{"compound": "monoclinic platinum nickel palladium silicide Pt6NiPdSi8", "space_group": "Cm", "method": "PET-OMat-S (machine-learned potential)", "shear modulus (Hill average) [GPa]": 63.20, "Young's modulus (Hill average) [GPa]": 168.4, "highest zone-centre vibration of the computed cell [cm⁻¹]": 415.9, "energy of mixing from Pt3NiSi4 and Pt3PdSi4 in the Pm structure [meV/atom]": 2.008}
{"compound": "orthorhombic W2GeSi3", "space_group": "Amm2", "method": "PET-OMAD-S (machine-learned potential)", "shear modulus (Hill average) [GPa]": 161.5, "Young's modulus (Hill average) [GPa]": 384.8}
{"compound": "orthorhombic Co-Pd-Ni compound CoPd2Ni", "space_group": "Pmm2", "method": "MACE-MPA-0 (machine-learned potential)", "shear modulus (Hill average) [GPa]": 68.44, "Young's modulus (Hill average) [GPa]": 182.4, "Poisson's ratio (Hill average)": 0.333, "longitudinal speed of sound in a polycrystal [km/s]": 5.164, "transverse speed of sound in a polycrystal [km/s]": 2.586, "elastic Debye temperature [K]": 363.6}
{"compound": "monoclinic HgCdMg3SSe4", "space_group": "Pm", "method": "PET-OMAD-S (machine-learned potential)", "shear modulus (Hill average) [GPa]": 13.28, "Young's modulus (Hill average) [GPa]": 36.54, "highest zone-centre vibration of the computed cell [cm⁻¹]": 350.3, "energy of mixing from Cd4HgSSe4 and Mg4HgSSe4 in the R3m structure [meV/atom]": 2.706, "Poisson's ratio (Hill average)": 0.375, "longitudinal speed of sound in a polycrystal [km/s]": 3.792}